Computed values

| formula | space group | case | method | remark | result |
|---|---|---|---|---|---|
| 4H-carborundum | - | N substitutional on C adjacent to F at an interstitial site, 4H polytype, charge +1, spin 1/2, on the quasi-cubic site of C, about Cs symmetry, nucleus: Si with 4 C at 1.87 to 1.88 Å, 3.94 Å from the atom with the most spin, mean of 2 alike | PBEsol on HSE06 geometries | this charge is never the stable one; rough, as it's sensitive to the k-mesh; the isotropic part lacks core polarization | Fermi-contact hyperfine coupling a for silicon-29 -4.86 MHz; ²⁹Si anisotropic HFCC A_aniso (A∥ = A_iso + 2A_aniso) -1.35 MHz |
| beta-trisilicon tetranitride | - | Zr substitutional on Si, charge -1, spin 1/2, about Cs symmetry, nucleus: Si with 4 N at 1.72 to 1.76 Å, 3.58 Å from the atom with the most spin, mean of 2 alike | HSE | - | Voronoi spin population of the atom 0.004 electrons; l = 0 projected spin population in the atom's PAW sphere 0.001 electrons; Np↑ − Np↓ in the atom's PAW sphere 0.001 electrons |
| bare Mo(110) | - | Cl atom (bonded to Mo) of intact adsorbed MoCl5, coverage 0.89 per nm² | r²SCAN on r²SCAN+rVV10 geometries | may be in another magnetic state; at best metastable, as a reacted form is lower | atoms-in-molecules (AIM) charge on Cl in the ground state -0.57 e |
| V_O defect in the interface region of HfO2 on Si(001) | - | 5.2 Å deep in a-HfO2 on the lower Si(001) face, interface 2, 3 Hf neighbours | HSE | one site in one model; shallow levels aren't counted; the defect moves or rebonds away from this site; a nearby site is lower; a lower structure may be missing | stable charge state throughout the Si band gap 2 e |
| amorphous InGaZnO4 | - | In atom (neighbours O at 2.07, 2.13, 2.14, 2.17 and 2.34 Å; nearest metal Ga at 3.28 Å; 5.01 Å from the defect) at an O vacancy (charge +1; the missing O was bonded to 1 In and 3 Zn; nearest metals Zn at 1.9 Å, Zn at 2.1 Å, In at 2.1 Å, Zn at 2.5 Å and Ga at 3.3 Å) | r²SCAN | not checked against measurements; a learned potential made the glass; it may ionize in a larger cell; this method's Ga and In couplings were 30 to 70% too small in two measured radicals; the isotropic part lacks core polarization; this form is never the stable one in HSE06 | ¹¹⁵In hyperfine tensor average (Axx + Ayy + Azz)/3 163 MHz; ¹¹⁵In hyperfine interaction along the principal axis of weakest coupling 161 MHz; ¹¹⁵In hyperfine interaction along the principal axis of second-strongest coupling 161 MHz; ¹¹⁵In hyperfine coupling tensor principal component (largest in magnitude) 166 MHz |
| gas-phase dissociative ionization e⁻ + SeCl(OEt) → Se(OEt) + Cl⁺ + 2 e⁻ | - | - | CCSD(T)//ωB97X-D3(BJ) | not checked against measurements | 0 K thermochemical limit for the reaction 15.53 eV |
| gaseous CoHCl | - | name: chlorohydridocobalt | binary-encounter-Bethe (BEB) theory on Hartree-Fock orbitals with an ωB97M-V threshold | not checked against measurements; Hartree-Fock's electronic state may differ from DFT's | electron-impact ionisation rate coefficient for Maxwellian electrons at kT = 2 eV 1.5e-16 m³/s; electron-impact ionisation rate coefficient for Maxwellian electrons at kT = 3 eV 1.4e-15 m³/s; electron-impact ionisation rate coefficient for Maxwellian electrons at kT = 5 eV 9.6e-15 m³/s; electron-impact ionisation rate coefficient for Maxwellian electrons at kT = 10 eV 4.9e-14 m³/s |
| gaseous tris(diethylamido)aluminium (Al(NEt2)3) | - | C atom (bonded to 2 H, N and C; one of 6 alike), free molecule | RPBE ΔSCF on r²SCAN+rVV10 geometries | its lab check passed, but lacked some of these elements | C 1s photoelectron peak position on a vacuum-referenced binding-energy scale calibrated with one experimental line 290.75 eV; C 1s BE shift from C with 4 bonded H neighbors in CH4 vapor -0.09 eV |
| trimolybdenum silicide | Pm-3n | self-supporting film (orientation (110), thickness 0.43 nm), 5 atomic layers, Si-terminated on both sides, T = 300 K, transport along [001] | r²SCAN | not checked against measurements | ballistic conductance divided by width (Gb/W) 2.93 G₀/nm; ballistic conductance per unit cross-sectional area 0.525 ×10¹⁵ S/m²; ballistic conductance per area normalized to the bulk value 0.636; conductivity relative to bulk at the same constant relaxation time 0.563 |
| stack of α-In2Se3-type In2S3 (fourfold side down), α-In2Se3-type In2S3 (fourfold side up) and α-In2Se3-type In2S3 (fourfold side down) (bottom to top) in AbBcA BcAaB AbBcA stacking | - | stacking listed bottom to top, anions in uppercase | optB86b-vdW | not checked against measurements | energy of the valence band top measured from the vacuum level above -7.028 eV; vacuum-aligned CBM (top-side vacuum reference) -6.241 eV |
| a free-standing (011) film of 5 cation layers cut from non-polar orthorhombic (Pbcn) Hf0.5Zr0.5O2 | - | indexed on a 4.9 × 5.7 × 5.2 Å cell, Hf and Zr in alternate planes, bare | HSE06 on r²SCAN+rVV10 geometries | not checked against measurements; it may have no barrier to the lower form; only metastable | surface energy γ (mean of both faces) 1.67 J/m2; energy above the bulk monoclinic (P21/c) polymorph 880.5 meV per cation; size of the vacuum-level shift from one face to the other 0.30 eV |
| reaction NiCp(NO)* → Ni(NO)* + (Cp)* on Si-terminated NiSi2(111) | - | - | harmonic transition-state theory on optB88-vdW//rev-vdW-DF2 | the same calculation in rev-vdW-DF2 missed its lab check on barriers | log10(kf/s⁻¹) at 200 °C 10.4; log10(kf/s⁻¹) at 300 °C 10.9; log10(kf/s⁻¹) at 400 °C 11.3; base-10 logarithm of the per-site reverse rate constant in s⁻¹ at 300 °C and unit coverages 10.4; log₁₀ of the surface reaction probability per collision from the gas phase at 300 °C 0.0 |
| P21/c ZrO2 | - | epitaxially strained to the (111) plane of the polar phase at +3% biaxial strain, in its own lowest-energy orientation | DFT-LDA | not checked against measurements | min(apc, bpc, cpc) 4.944 angstrom; intermediate edge length of the pseudocubic cell 5.100 angstrom; longest pseudocubic lattice parameter 5.322 angstrom |
| rhombohedral aluminium trifluoride | - | O substitutional on F | HSE | not checked against measurements | E_ZPL (electron capture, initial charge 0) 5.34 eV; lattice reorganization energy λ (e⁻ capture, initial q = 0) 2.05 eV; average phonon energy for electron capture in charge state 0 71 meV; lower limit on the Huang–Rhys factor for electron capture by a center of charge 0 28.7; classical activation energy for non-radiative electron capture by a centre of charge 0 1.32 eV; peak emission energy Eem for electron capture at charge 0 (if radiative) 3.29 eV |
| Ru | P63/mmc | cleavage through a sheet of Be on Ru sites in the (0001) plane, 3.95 Be per nm² or 1 per 4 primitive cells of the plane, neutral cell, cut between atomic planes 2.13 Å apart | PBEsol on rescaled r²SCAN geometries | not checked against measurements | Griffith work of fracture after relaxation (both fracture surfaces together) 5.59 J/m2 |
| zinc-blende boron monophosphide | - | Sn substitutional on B, 1×10²⁰ cm⁻³ of defects in the +1 charge state, neglecting phonon-carrier scattering | PBEsol (partly with r²SCAN force constants) + T-matrix and Boltzmann transport | the same calculation in r2SCAN missed its lab check on dopants that give free carriers; from a small supercell, whose images affect the defect strongly | mean defect-induced phonon scattering rate at 1.5 THz 0.71 ns⁻¹; mean defect-induced phonon scattering rate at 2 THz 3.3 ns⁻¹; mean defect-induced phonon scattering rate at 3 THz 130 ns⁻¹; mean defect-induced phonon scattering rate at 4 THz 250 ns⁻¹; mean defect-induced phonon scattering rate at 6 THz 60 ns⁻¹; mean defect-induced phonon scattering rate at 8 THz 100 ns⁻¹ |
| non-crystalline In–Ga–Zn oxide with [In]:[Ga]:[Zn] = 1:3:2 | - | O atom (bonded to 1 Ga and 3 Zn; 2.94 Å from the defect) at interstitial H (charge -1; as H on metal; nearest metals Zn at 1.7 Å, Zn at 1.7 Å, Zn at 2.4 Å, Zn at 3.1 Å and In at 3.1 Å) | r²SCAN | such values missed their lab check; a learned potential made the glass; usually not the lowest form at this charge; the sign means little, as η is near 1 | ¹⁷O quadrupolar coupling constant C_Q -3.56 MHz; quadrupolar asymmetry parameter ηQ 0.92 |
| α-quartz silicon(IV) oxide | P3221 | B substitutional on Si adjacent to a C substitutional on Si, charge 0, spin 1/2, about C1 symmetry, nucleus: O with 1 Si at 1.66 Å, with the most spin | HSE | - | ¹⁷O HFC principal value Aii (lowest in magnitude) 97.8 MHz; oxygen-17 hyperfine interaction tensor eigenvalue with the middle absolute value 99.4 MHz; ¹⁷O HFC principal value Aii (greatest in magnitude) -309 MHz; core-polarization contribution to the ¹⁷O isotropic hyperfine coupling constant 113 MHz |
| oxygen-vacancy–sulfur complex near the interface of an amorphous Al2O3 film on amorphous InGaZnO4 | - | distance from interface 2 into the amorphous InGaZnO4: 0.7 Å | HISS | one site in one model; a lower structure may be missing; includes a wider rearrangement of the stack; an unsure charge correction; not checked against measurements | passivation reaction energy (negative if exothermic) exchanging atoms with orthorhombic S8 (Fermi level at mid-gap of amorphous InGaZnO4) -1.31 eV; ΔE_rxn for passivation from H2S releasing H2 (exothermic negative), at mid-gap EF of amorphous InGaZnO4 -0.82 eV |
| tetraboron carbide | Cm | Si at an interstitial site | DD-RSH-CAM | a lower state may be missing; this method missed its lab check | highest thermodynamically stable charge state 4 e |
| monoclinic HfO2 | P21/c | interstitial Au, net spin 0 μB at charge +1 and 1 μB at charge 0 | HISS | one charge is never the lowest (negative U); from an extrapolated curve; such barriers missed their lab check, and real ones can be far lower | classical electron capture barrier at charge +1 from the configuration coordinate diagram 0.04 eV |
| defective WZ ZnO with an uncompensated vacancy fraction of 2.08% on the O sublattice | - | relaxed lattice, Zn48O47 simulation cell | HSE06 on r²SCAN+rVV10 geometries | this method missed its lab check | calculated Eg (counting any defect levels) 2.49 eV |
| gas-phase dissociation ZnHMe⁺ → ZnMe + H⁺ | - | - | ωB97M-V//ωB97X-D3(BJ) | not checked against measurements | dissociation energy at 0 K 7.36 eV |
| elemental rhodium | Fm-3m | substitutional Mg solute on the Rh site at a coherent (111) twin boundary | PBEsol on r²SCAN geometries | not checked against measurements | segregation energy at the site closest to the fault plane (negative = bound) -0.099 eV; E_seg at the most stable site near the fault, negative for binding -0.074 eV |
| PdLaSb2 | P4/nmm | r²SCAN geometry | HSE | without dispersion, so weakly bound layers or chains may lie too far apart | specific Sharvin conductance, (001) plane 0.198 ×10¹⁵ S/m²; specific Sharvin conductance, (100) plane 0.485 ×10¹⁵ S/m²; specific Sharvin conductance, (110) plane 0.468 ×10¹⁵ S/m²; specific Sharvin conductance, (101) plane 0.452 ×10¹⁵ S/m²; specific Sharvin conductance, (111) plane 0.450 ×10¹⁵ S/m² |
| pristine Cu(111) | - | reaction HCOOH → CHO2* + H* (by C-H scission), simulation cell cross-section 0.88 nm² | optB88-vdW//r²SCAN+rVV10 | r2SCAN+rVV10 missed its lab check on barriers | activation energy from the adsorbed state 1.30 eV; transition-state energy referenced to the reactants at infinite separation 0.85 eV |
| the gas-phase dissociative ionization e⁻ + ZrCl2I → ZrCl2 + I⁺ + 2 e⁻ | - | - | CCSD(T)//ωB97X-D3(BJ) | not checked against measurements; includes a large, rough spin-orbit shift | 0 K thermochemical limit for the reaction 14.02 eV |
| gas-phase dissociation MoCp(CO)(NO)⁻ → Mo(CO)(NO) + Cp⁻ | - | - | ωB97M-V//ωB97X-D3(BJ) | not checked against measurements; the double hybrid and the other functionals disagree; a ground state's spin is unsure | dissociation energy at 0 K 4.31 eV |
| the Σ65 (740)[001] symmetric tilt grain boundary in diamond-cubic Si | - | - | HSE | not checked against measurements | γGB 0.648 J/m2 |
| gaseous 2,3-dimethyl-1,3-butadiene (dmbd) | - | C atom (bonded to 3 H and C; one of 2 alike), free molecule | PBEsol ΔSCF on r²SCAN+rVV10 geometries | - | C 1s photoelectron peak position on a vacuum-referenced binding-energy scale calibrated with one experimental line 290.63 eV; C 1s BE shift from C with 4 bonded H neighbors in CH4 vapor -0.21 eV |
| gas-phase reaction GaH2(NEtMe) → GaH2(NHMe) + C2H4 | - | - | ωB97M(2)//PBE0-D3(BJ) | not checked against measurements | ΔH^‡(298 K), single step 305.9 kJ mol⁻¹ |
| TiF2 adsorbed on the Si/Ti-terminated Ti5Si3(0001) surface | - | - | r²SCAN+rVV10//rev-vdW-DF2 | the same calculation in rev-vdW-DF2 missed its lab check; run without spin, with rev-vdW-DF2's change with spin added; the program warned about an electronic state | formation energy (reference species: Ti(s), HF(g), H2(g)) -4.92 eV |